Computed values

Task: estimate the r²SCAN+rVV10 result for P21/m ZrS3(001) on F-43m SiC(110).
Answer: work of separation per unit area 0.79 J/m^2, shortest interatomic distance across the interface 1.85 Å and potential step due to the interface dipole 0.03 eV

Task: estimate the r²SCAN+rVV10 result for I4/mcm Ni2B(101) on P-6m2 MoP(10-10).
Answer: work of separation per unit area 3.55 J/m^2, shortest interatomic distance across the interface 1.98 Å and contact potential V_c -0.39 eV

Task: estimate the r²SCAN+rVV10 result for AcOBr (001) [P4/nmm] covered by NiO (100) [Fm-3m].
Answer: work of separation per unit area 0.47 J/m^2, shortest interatomic distance across the interface 2.85 Å and potential step due to the interface dipole 0.64 eV

Task: estimate the r²SCAN+rVV10 result for ZrN (100) [Fm-3m] covered by ZrAl3 (001) [I4/mmm].
Answer: work of separation per unit area 1.90 J/m^2, shortest interatomic distance across the interface 2.13 Å and contact potential V_c 2.10 eV

Q: What does r²SCAN+rVV10 give for the BaO-terminated BaZrO3 (001)/W (110) interface (remark: the interface didn't stay intact; this method failed a lab check: a work of adhesion's change between two substrates)?
A: The interface separation energy is 1.03 J/m^2, the work of adhesion W_ad (at most 2γ_metal) is 1.03 J/m^2 and the contact angle θ is 137 degrees.

Q: What does r²SCAN+rVV10 give for the Nb-terminated Nb2AlC (0001)/Na (110) interface?
A: The interface separation energy is 1.47 J/m^2, the work of adhesion W_ad (at most 2γ_metal) is 0.53 J/m^2, the contact angle θ is 0 degrees and the interfacial separation is 2.88 Å.

Task: estimate the r²SCAN+rVV10 result for CsAuCl3 (001) [I4/mmm] covered by V3Si (100) [Pm-3n] (remark: this method failed a lab check: work of separation).
Answer: work of separation per unit area 1.57 J/m^2

Q: What does r²SCAN+rVV10 give for MoSe2 (0001) [P6_3/mmc] covered by CuBr (110) [F-43m]?
A: The work of separation per unit area is 0.16 J/m^2, the shortest interatomic distance across the interface is 2.43 Å and the potential step due to the interface dipole is 0.41 eV.

Q: What does r²SCAN+rVV10 give for MgF2 (110) [P4_2/mnm] covered by PtO2 (110) [Pnnm]?
A: The work of separation per unit area is 2.10 J/m^2, the shortest interatomic distance across the interface is 2.01 Å and the potential step due to the interface dipole is 0.29 eV.

Q: What does r²SCAN+rVV10 give for LaSF (001) [P4/nmm] covered by BaPdS2 (010) [Cmcm]?
A: The work of separation per unit area is 0.40 J/m^2, the shortest interatomic distance across the interface is 3.13 Å and the potential step due to the interface dipole is -1.16 eV.

Q: What does r²SCAN+rVV10 give for the Mo-terminated Mo3Si (001)/Tl (0001) interface?
A: The interface separation energy is 2.03 J/m^2, the work of adhesion W_ad (at most 2γ_metal) is 0.94 J/m^2, the contact angle θ is 0 degrees and the interfacial separation is 1.84 Å.

Task: estimate the r²SCAN+rVV10 result for GeO2 (10-11) [P3_121] covered by V2AlC (0001) [P6_3/mmc] (remark: this method failed a lab check: work of separation).
Answer: work of separation per unit area 3.05 J/m^2

Q: What does r²SCAN+rVV10 give for the Co-terminated CoSi (111)/Cu (111) interface?
A: The interface separation energy is 3.01 J/m^2, the work of adhesion W_ad (at most 2γ_metal) is 3.01 J/m^2, the contact angle θ is 52 degrees and the interfacial separation is 1.61 Å.

Task: estimate the r²SCAN+rVV10 result for InSb (110) [F-43m] covered by CuScS2 (11-20) [P3m1].
Answer: work of separation per unit area 0.57 J/m^2, shortest interatomic distance across the interface 2.61 Å and potential step due to the interface dipole 0.02 eV

Q: What does r²SCAN+rVV10 give for BaCl2 (001) [Pnma] covered by Ni3Sn4 (20-1) [C2/m] (remark: this method failed a lab check: work of separation)?
A: The work of separation per unit area is 0.45 J/m^2.

Q: What does r²SCAN+rVV10 give for CaSnO3 (0001) [R-3] covered by Na3Sb (0001) [P6_3/mmc]?
A: The work of separation per unit area is 1.19 J/m^2, the shortest interatomic distance across the interface is 2.46 Å and the potential step due to the interface dipole is 1.80 eV.

Task: estimate the r²SCAN+rVV10 result for GeS (100) [Pnma] covered by YB6 (111) [Pm-3m] (remark: this method failed a lab check: work of separation).
Answer: work of separation per unit area 0.54 J/m^2

Task: estimate the r²SCAN+rVV10 result for P213 PdGa(110) on P4/mmm TiAlN2(001) [rock salt (100)].
Answer: work of separation per unit area 2.19 J/m^2, shortest interatomic distance across the interface 2.15 Å and contact potential V_c 2.92 eV

Task: estimate the r²SCAN+rVV10 result for the Mo-terminated Mo3Si (001)/Mg (0001) interface.
Answer: interface separation energy 2.24 J/m^2, work of adhesion W_ad (at most 2γ_metal) 1.33 J/m^2, contact angle θ 0 degrees and interfacial separation 1.83 Å

Q: What does r²SCAN+rVV10 give for HfO2 (101) [P4_2/nmc] covered by Ba3Nb2O8 (0001) [R-3m]?
A: The work of separation per unit area is 0.89 J/m^2, the shortest interatomic distance across the interface is 2.08 Å and the potential step due to the interface dipole is -3.43 eV.

Task: estimate the r²SCAN+rVV10 result for MoTe2 (001) [P2_1/m] covered by NbC (100) [Fm-3m].
Answer: work of separation per unit area 0.86 J/m^2, shortest interatomic distance across the interface 2.90 Å and contact potential V_c -1.09 eV

Q: What does r²SCAN+rVV10 give for Ba3Nb2O8 (0001) [R-3m] covered by Sb (0001) [R-3m] (remark: this method failed a lab check: work of separation)?
A: The work of separation per unit area is 0.23 J/m^2.

Task: estimate the r²SCAN+rVV10 result for the ZnO (11−20)/Bi (0001) interface (remark: this method failed a lab check: a work of adhesion's change between two substrates).
Answer: interface separation energy 0.57 J/m^2 and work of adhesion W_ad (at most 2γ_metal) 0.57 J/m^2

Q: What does r²SCAN+rVV10 give for Zn2SnO4 (001) [Imma] [spinel (100)] covered by NiSb (10-11) [P6_3/mmc] (remark: this method failed a lab check: work of separation)?
A: The work of separation per unit area is 1.45 J/m^2.